DFT results

SG4 run on InCu3Ag [P-1], neutral v(Cu) (site 1 of 4), relative to the pure elements, supercell of 30 atoms (remark: doubtful: it includes the strain energy of another functional's geometry) finished: defect formation energy = 0.89 eV
DFT-PBEsol run on Sr2CaPd4In3 [P-4m2], neutral In vacancy (5-fold site), 30-atom cell, from the pure elements (remark: doubtful: it relaxed to a cell whose proportions differ from the given one's by over 8%) finished: defect formation energy = 1.28 eV
PET-OMat-S (machine-learned potential) run on Cr2SrAs2 [I4/mmm], neutral H(i), relative to the pure elements, supercell of 25 atoms (remark: not the ground state) finished: defect formation energy = 0.21 eV
PBEsol+D3 run on Ga4B3P7 [Cm], neutral v(P) (site 6 of 7), relative to the pure elements, supercell of 42 atoms (remark: doubtful: it includes the strain energy of another functional's geometry) finished: defect formation energy = 2.75 eV